DFT results

[HSE06] interstitial H near the SiO2/Si(110) interface, 0.0 Å from interface 2 into the Si, q = +1: bonded to 1 O, q = -1: bonded to 1 Si (remark: one site in one model; one charge is only metastable; a charge may be bound only by the small cell; its depth differs with its charge; this method missed its lab check): E_t − E_v (+1/0), Si = 1.17 eV, E_C − E_t (+1/0, Si) = -0.04 eV, (+1/0) charge transition level above the a-SiO2 VBM = 4.77 eV, CTL (+1/0) depth below the a-SiO2 CBM = 2.70 eV
[DD-RSH-CAM] Si (elemental silicon), substitutional Br: r_min(Br–Si), charge state q = 0 = 2.56 angstrom, Br dopant offset from the lattice site at q = 0 = 0.50 angstrom
[r²SCAN] Cu at the symmetric [1-100] tilt grain boundary with (11-22) boundary plane in hcp Ru, areal solute density 1/0.95 nm⁻² (remark: only its sign was checked against measurements; the host has moments that may be an artifact): free-surface minus interface segregation energy per solute atom (Rice-Wang, negative = embrittling), with the most stable site on either fracture surface = -0.96 eV, change in the Griffith work of interfacial separation due to the solute (most stable site on either fracture surface) = -0.16 J/m2
[r²SCAN+rVV10//rev-vdW-DF2] TiBr on the silicon-terminated (021) surface of C49-phase TiSi2 (lattice parameters a < c < b) (remark: the same calculation in rev-vdW-DF2 missed its lab check): E_form (ref. Ti(s), HBr(g), H2(g)) = -2.92 eV
[r²SCAN+rVV10] clean CoSi2(111) terminated by a Si-Co-Si trilayer, reaction Hf(NMe2)4 → C8H23HfN4* + H* (by C-H scission; Hf(NMe2)4 = tetrakis(dimethylamido)hafnium), 1.10 nm² surface unit cell: C–H separation at the saddle point for the bond that breaks = 1.53 angstrom, lower limit on the imaginary-mode wavenumber at the TS = 950 cm^-1
[ωB97X-D3(BJ)] gaseous BeBr2, name: beryllium dibromide: ZPE correction = 0.104 eV
[r²SCAN+rVV10] fluorinated m-ZrO2(-111), F areal density 18.0 × 10¹⁴ cm⁻², reaction Zr(acac)3* + F* → Zr vacancy + ZrF(acac)3(g) at a top Zr atom (originally bonded to already come out onto the surface, 6.4 Å from its site, and has 6 F), restructured surface, 1.33 nm² supercell (remark: not checked against measurements; includes a rearrangement of the surface; the surface has many rebuilt forms, and lower ones may exist; the surface is metastable, as it has a lower form): etch product desorption energy = 3.89 eV
[r²SCAN+rVV10] wurtzite AlN with La on 16.7% of the cation sites, (0001) film at -2% biaxial strain, one quasi-random Al40La8N48 cell (remark: this method missed its lab check): k_t^2 = 2.0 %
[HSE06 on r²SCAN+rVV10 geometries] Al_Hf–V_O complex at the 180° (010) domain wall in orthorhombic Pca2_1 HfO2, tetragonal mode preserved across the wall, polar layers in registry, charge state +1, defect pair at (0, 0, 0) and (0.25, -0.25, 0.25) in the nonpolar parent cell, 3-fold coordinated O site, one pair per 53 Å² of wall, wall motion with O remaining inside its cation tetrahedron (remark: not checked against measurements): E_b of the pristine domain wall (same wall area) = 0.254 eV
[r²SCAN with HSE06 band edges] sinoite (disilicon dinitride oxide), As-on-N substitution (remark: the host's gap may be too narrow): ε(+1/0) − E_v = 1.02 eV, E_c − ε(+1/0) = 5.60 eV
[binary-encounter-Bethe (BEB) theory on Hartree-Fock orbitals with an ωB97M-V threshold] gaseous AsOF, name: fluorooxoarsenic (remark: not checked against measurements): Maxwellian electron-impact ionization rate coefficient at T_e = 2 eV = 4.9e-17 m³/s, Maxwellian electron-impact ionization rate coefficient at T_e = 3 eV = 5.4e-16 m³/s, Maxwellian electron-impact ionization rate coefficient at T_e = 5 eV = 4.5e-15 m³/s, Maxwellian electron-impact ionization rate coefficient at T_e = 10 eV = 2.8e-14 m³/s
[rev-vdW-DF2 with HSE06 band edges] ZnInGaO4 (IGZO) (R3m), P-on-Ga substitution, each chemical potential set to the energy per atom of the pure element (remark: not checked against measurements): formation energy with the Fermi level at midgap = -0.78 eV, favored charge state for the Fermi level at the gap center = 2 e